Within GGA-PBEsol, Al3PAs2 (P63mc) is found to have a calculated density of 3.282 g/cc, a nearest-neighbor distance averaged over all atoms of 2.414 Å, a lattice parameter a of 3.958 Å, a c-axis lattice parameter of 19.52 Å and an average distance from the Al site to its 4 nearest neighbors of 2.430 Å.
Nb2Hf2ZrN5 (Imm2) was studied in GGA-PBE, where its calculated density equals 10.23 g/cc, its nearest-neighbor distance averaged over all atoms equals 2.228 Å, its lattice parameter a equals 3.175 Å, its cell length b equals 4.516 Å, its c-axis lattice parameter equals 15.94 Å and its average distance from the Hf site to its 6 nearest neighbors equals 2.246 Å.
Within rVV10, AlBSb2 (C2/m) is found to have a calculated density of 4.805 g/cc, a nearest-neighbor distance averaged over all atoms of 2.232 Å, a lattice parameter a of 13.73 Å, a cell length b of 4.004 Å, a c-axis lattice parameter of 7.170 Å and a conventional unit cell angle β of 99.45 °.
Within rev-vdW-DF2, ordered CdS0.375Se0.375Te0.25 (P4mm) is found to have a calculated density of 6.520 g/cc, a nearest-neighbor distance averaged over all atoms of 2.722 Å, a lattice parameter a of 4.023 Å, a c-axis lattice parameter of 23.41 Å and a mean radius of the first coordination shell around the cadmium site of 2.794 Å.